{"formula": "TiAl3-type InPd3", "sg": "I4/mmm", "case": "biaxially strained by -1% in the (001) plane", "xc": "MS-B86bl", "density of states within about 0.2 eV of the Fermi level [states/eV per atom]": 0.506, "mean Fermi velocity [10⁵ m/s]": 5.344, "energy relative to the unstrained cell [meV/atom]": 1.292, "mean in-plane stress, positive in tension [GPa]": -1.197}
{"formula": "Mo5NbTa4", "sg": "P4/mmm", "case": "[100], [001] shear strain component = +0.75%", "xc": "SevenNet-l3i5 (machine-learned potential)", "energy relative to the unstrained cell [meV/atom]": 0.156, "shear stress [GPa]": 0.392}
{"formula": "Ga5N4P", "sg": "I-4m2", "xc": "vdW-DF2", "density of states within about 0.2 eV of the Fermi level [states/eV per atom]": 0.058}
{"formula": "HgMgSe2", "sg": "P-6m2", "xc": "PET-MAD-S 1.6 (machine-learned potential)", "volume [Å³/atom]": 27.1}
{"formula": "CoRu3Hf4", "sg": "Pmmm", "xc": "MS0", "density of states within about 0.2 eV of the Fermi level [states/eV per atom]": 0.375, "spin polarisation near the Fermi level [%]": 42.56, "largest spin moment on one atom [μB]": 1.484}
{"formula": "IrOs3Ta12", "sg": "I4/mmm", "xc": "vdW-DF-cx", "remark": "doubtful: it includes the strain energy of another functional's geometry", "formation energy [eV/atom]": -0.28}
{"formula": "distrontium iridium tetroxide (Sr2IrO4)", "sg": "I4/mmm", "experiment": "Sr2IrO4 (I41/acd): saturation moment per atom 0.0071 μB (polycrystal, 5 K, weak ferromagnet, value at 70 kOe, magnetometry)", "xc": "r2SCAN+D3(BJ)", "magnetic moment [μB/atom]": 0.13}
{"formula": "InNiPd2", "sg": "P4/mmm", "xc": "WC", "longitudinal speed of sound in a polycrystal [km/s]": 4.825, "transverse speed of sound in a polycrystal [km/s]": 2.346, "elastic Debye temperature [K]": 318.8}
{"formula": "CoAgK2Cl6", "sg": "P-3m1", "xc": "B3LYP", "calculated band gap [eV]": 2.78}
{"formula": "Co2MgCa2", "sg": "Immm", "xc": "PBEsol", "volume [Å³/atom]": 19.9}
{"formula": "C4H9N5", "sg": "C2/c", "case": "biaxially strained by -0.5% in the (001) plane", "xc": "HSE06+D3", "calculated smallest direct gap [eV]": 6.987, "energy relative to the unstrained cell [meV/atom]": 0.105, "mean in-plane stress, positive in tension [GPa]": -0.163}
{"formula": "Pd3MnHf4", "sg": "P4/mmm", "case": "lattice fixed to that of Ti4MnPd3", "xc": "HISS", "density of states within about 0.2 eV of the Fermi level [states/eV per atom]": 0.603}
{"formula": "NiLaGeN", "sg": "P4/nmm", "xc": "r2SCAN", "formation energy [eV/atom]": -1.01}
{"formula": "Ba2ScTaO6", "sg": "P4/mmm", "case": "-1.5% uniaxial strain along [001]", "xc": "PBEsol", "mean transverse strain [%]": 0.304}
{"formula": "AlMo3C2", "sg": "P6_3/mmc", "xc": "PBEsol", "elastic constant C33 [GPa]": 376.5, "elastic constant C44 [GPa]": 120.3, "Poisson's ratio (Hill average)": 0.289, "longitudinal speed of sound in a polycrystal [km/s]": 7.051, "transverse speed of sound in a polycrystal [km/s]": 3.838, "elastic Debye temperature [K]": 553.3}
{"formula": "beta-aluminium titanate", "case": "biaxially strained by +2.4% in the (001) plane", "xc": "SevenNet-0 (machine-learned potential)", "volume [Å³/atom]": 10.8}
{"formula": "Fe3Ti3CN5", "sg": "P3m1", "xc": "PET-OMat-S (machine-learned potential)", "volume [Å³/atom]": 9.0}
{"formula": "Cl", "sg": "Cmce", "xc": "GW (G0W0@HSE06)", "calculated band gap [eV]": 6.01}
{"formula": "RuNaO3", "sg": "R-3m", "xc": "MACE-MPA-0 (machine-learned potential)", "volume [Å³/atom]": 13.7}
{"formula": "Pt4VSe8Te2", "sg": "P3m1", "xc": "LDA", "magnetic moment [μB/atom]": 0.09}
{"formula": "InSbS2", "sg": "P4/mmm", "xc": "HSE06", "formation energy [eV/atom]": -0.12}
{"formula": "TaPCl", "sg": "Cm", "case": "biaxially strained by +2% in the (001) plane", "xc": "HSE06+D3(BJ)", "calculated band gap [eV]": 0.00}
{"formula": "ytterbium tantalate (YbTaO4)", "sg": "I4_1/amd", "xc": "DD-r2SCANH", "remark": "4f levels left out", "calculated smallest direct gap [eV]": 7.097}
{"formula": "monoclinic RbCN", "case": "under 0.5 GPa", "xc": "PET-OMAD-S (machine-learned potential)", "volume [Å³/atom]": 24.9}
{"formula": "Cu5NiRh4", "sg": "P3m1", "case": "biaxially strained by -1% in the (0001) plane", "xc": "r2SCAN", "magnetic moment [μB/atom]": 0.15}
{"formula": "CoCr8", "sg": "I4/mmm", "case": "uniaxially strained by +2.4% along [100], zero transverse strain", "xc": "PBEsol", "magnetic moment [μB/atom]": 0.26}
{"formula": "Au2InSb", "sg": "P2_1/m", "xc": "PET-OMat-S (machine-learned potential)", "volume [Å³/atom]": 22.7}
{"formula": "La2Pd3CuAl4", "sg": "P-4m2", "xc": "PBEsol+SOC", "remark": "doubtful", "density of states within about 0.2 eV of the Fermi level [states/eV per atom]": 0.712}
{"formula": "PdMo8", "sg": "I4/mmm", "xc": "PBEsol", "formation energy [eV/atom]": 0.11}
{"formula": "magnesium telluride (MgTe)", "sg": "P4_2/mnm", "case": "[100] axis strained uniaxially by +0.5%", "xc": "r2SCAN", "onset of strong absorption (10 per μm) [eV]": 3.887, "reflectance at 589 nm [%]": 16.84, "refractive index at 589 nm": 2.392, "extinction coefficient at 589 nm": 0.000, "refractive index at 193 nm": 1.783, "extinction coefficient at 193 nm": 2.230}
{"formula": "CdAgSeF", "sg": "P4/nmm", "xc": "SCAN", "remark": "doubtful: it includes the strain energy of another functional's geometry", "formation energy [eV/atom]": -1.00}
{"formula": "MnCsO2", "sg": "Fd-3m", "xc": "MACE-MPA-0 (machine-learned potential)", "lowest optical phonon at the zone centre (negative if imaginary) [cm⁻¹]": -250.5}